Calculated properties

tetragonal Ag2ZnSnS4 (AZTS) [I-42m] by SevenNet-0 (machine-learned potential) -> modulus of rigidity (Hill average) 13.46 GPa, VRH Young's modulus 37.10 GPa, relative energy E_rel (reference: Pmn21 structure) 6.73 meV per atom, Poisson's ratio (Hill) 0.378, isotropic aggregate V_P 3.848 km s⁻¹, polycrystalline transverse sound velocity 1.705 km s⁻¹
GaBP2 [P-4m2] by PET-MAD-S 1.6 (machine-learned potential) -> atomic volume 15.6 Å³/atom
hexagonal Hf5GaSn3 [P63/mcm] by PBE -> atomic volume 21.3 Å³/atom
SnHgSeTe [Pmm2], +4.5% uniaxial strain along [010], other dimensions held by r²SCAN -> electronic DOS in a window of about ±0.2 eV centered on the Fermi energy 0.184 states/eV per atom, average v_F 6.379 10⁵ m/s, elastic strain energy 15.27 meV per atom, uniaxial stress (+ tensile, − compressive) 3.363 GPa